| Formula | Case | Theory | Remark | Result |
|---|---|---|---|---|
| low-density amorphous InGaZnO4 (4.75 g/cm³) | O atom (bonded to 3 In at 2.04 to 2.13 Å) (the lower in coupling of 2 such), sample 4, generated by quenching, no defect introduced | r2SCAN meta-GGA | such values missed their lab check; a learned potential made the glass; the sign means little, as η is near 1 | C_Q(¹⁷O) -3.35 MHz; quadrupolar asymmetry 0.97 |
| Ga2O3 (amorphous) | O atom (bonded to 3 Ga; 3.31 Å from the defect) at an O vacancy holding one H (charge -1; as H on metal; the missing O was bonded to 3 Ga; nearest metals Ga at 1.8 Å, Ga at 1.9 Å, Ga at 2.4 Å, Ga at 3.3 Å and Ga at 3.6 Å) | HSE06 on r2SCAN geometries | such values missed their lab check; a learned potential made the glass; metals trap two of the electrons, and in HSE06 such forms are almost never as stable as charge +1 | C_Q(¹⁷O) 5.74 MHz |
| amorphous InGaZnO_x (In/Ga/Zn molar ratio 4/2/3) | O atom (bonded to 1 In, 1 Ga and 2 Zn at 1.90 to 2.19 Å), sample 1, generated by quenching, no defect introduced | HSE06 on r2SCAN geometries | such values missed their lab check; a learned potential made the glass | C_Q(¹⁷O) 2.86 MHz |
| amorphous InGaZnO_x (In/Ga/Zn molar ratio 3/1/1) | O atom (bonded to 3 In and 1 Ga; to 3 In and 1 Zn without the defect; 3.85 Å from the defect) at an O vacancy holding one H (charge +1; as H on metal; the missing O was bonded to 1 In and 3 Zn; nearest metals Zn at 2.0 Å, Zn at 2.1 Å, Zn at 2.4 Å, In at 2.5 Å and In at 3.0 Å) | HSE06 on r2SCAN geometries | such values missed their lab check; a learned potential made the glass | C_Q(¹⁷O) -1.54 MHz |
| amorphous In-Ga oxide (In:Ga = 1:1) | O atom (bonded to 1 In and 2 Ga at 1.84 to 2.17 Å), defect-free, quenched sample 1 | LAK on r2SCAN geometries | such values missed their lab check; a learned potential made the glass | C_Q(¹⁷O) 4.35 MHz |
| amorphous In-Ga-Zn oxide (In:Ga:Zn = 1:3:2) | O atom (bonded to 1 In, 1 Ga and 1 Zn at 1.81 to 2.04 Å), defect-free, quenched sample 1 | HSE06 on r2SCAN geometries | such values missed their lab check; a learned potential made the glass | C_Q(¹⁷O) 4.70 MHz |
| amorphous InGaZnO_x (In/Ga/Zn molar ratio 10/1/1) | O atom (bonded to 3 In and 1 Ga; 3.52 Å from the defect) at interstitial H (charge -1; as H on metal; nearest metals In at 1.8 Å, In at 2.1 Å, In at 2.8 Å, In at 2.8 Å and In at 2.8 Å) | LAK on r2SCAN geometries | such values missed their lab check; a learned potential made the glass; usually not the lowest form at this charge | C_Q(¹⁷O) -2.70 MHz |
| amorphous InGaZnO_x (In/Ga/Zn molar ratio 1/3/6) | O atom (bonded to 1 In and 3 Zn at 1.93 to 2.20 Å), sample 2, generated by quenching, no defect introduced | r2SCAN with semicore states | such values missed their lab check; a learned potential made the glass | C_Q(¹⁷O) -2.19 MHz |
| amorphous In-Zn oxide (In:Zn = 1:1) | O atom (bonded to 1 In and 3 Zn at 1.92 to 2.35 Å), defect-free, quenched sample 2 | r2SCAN meta-GGA | such values missed their lab check; a learned potential made the glass | C_Q(¹⁷O) 3.82 MHz; quadrupolar asymmetry 0.44 |
| amorphous indium gallium oxide with an atomic In:Ga ratio of 3:1 | O atom (bonded to 4 In at 2.13 to 2.32 Å), sample 1, generated by quenching, no defect introduced | r2SCAN with semicore states | such values missed their lab check; a learned potential made the glass | C_Q(¹⁷O) -2.00 MHz |
| amorphous gallium zinc oxide with an atomic Ga:Zn ratio of 1:2 | O atom (bonded to 4 Zn at 1.94 to 2.00 Å) (the lower in coupling of 2 such), sample 2, generated by quenching, no defect introduced | r2SCAN with semicore states | such values missed their lab check; a learned potential made the glass | C_Q(¹⁷O) -2.22 MHz |
| amorphous InGaZnO_x (In/Ga/Zn molar ratio 5/1/6) | O atom (bonded to 3 In and 1 Zn at 2.04 to 2.25 Å), sample 2, generated by quenching, no defect introduced | HSE06 on r2SCAN geometries | such values missed their lab check; a learned potential made the glass | C_Q(¹⁷O) -2.42 MHz |
| amorphous InGaZnO_x (In/Ga/Zn molar ratio 1/1/2) | O atom (bonded to 1 Ga and 2 Zn; 3.70 Å from the defect) at an O vacancy holding two H (charge +2; as one H on metal and a hydroxyl; the missing O was bonded to 1 In, 1 Ga and 2 Zn; nearest metals In at 2.0 Å, Zn at 2.2 Å, Zn at 2.4 Å, Ga at 2.6 Å and Zn at 3.5 Å) | HSE06 on r2SCAN geometries | such values missed their lab check; a learned potential made the glass; includes a lasting rearrangement of the glass | C_Q(¹⁷O) 4.24 MHz |
| amorphous Ga-Zn oxide (Ga:Zn = 5:1) | O atom (bonded to 2 Ga and 1 Zn; to 3 Ga and 1 Zn without the defect; 2.58 Å from the defect) at an O vacancy holding one H (charge +1; as H on metal; the missing O was bonded to 2 Ga and 2 Zn; nearest metals Ga at 1.9 Å, Zn at 2.0 Å, Zn at 2.3 Å, Ga at 2.4 Å and Ga at 3.2 Å) | r2SCAN meta-GGA | such values missed their lab check; a learned potential made the glass | C_Q(¹⁷O) 4.98 MHz; quadrupolar asymmetry 0.42 |
| amorphous InGaZnO_x (In/Ga/Zn molar ratio 3/1/2) | O atom (bonded to 4 In; 3.99 Å from the defect) at an O vacancy (charge 0; the missing O was bonded to 2 In and 1 Ga; nearest metals In at 1.5 Å, In at 1.6 Å, Ga at 2.9 Å, Ga at 3.1 Å and In at 3.4 Å) | HSE06 on r2SCAN geometries | such values missed their lab check; a learned potential made the glass; it may ionize in a larger cell; includes a lasting rearrangement of the glass; the sign means little, as η is near 1 | C_Q(¹⁷O) 1.84 MHz |
| amorphous indium zinc oxide with an atomic In:Zn ratio of 1:3 | O atom (bonded to 1 In and 3 Zn; 3.28 Å from the defect) at interstitial H (charge +1; as a hydroxyl; nearest metals Zn at 2.4 Å, Zn at 2.4 Å, Zn at 2.5 Å, Zn at 2.9 Å and Zn at 2.9 Å) | LAK on r2SCAN geometries | such values missed their lab check; a learned potential made the glass; the sign means little, as η is near 1 | C_Q(¹⁷O) -2.95 MHz |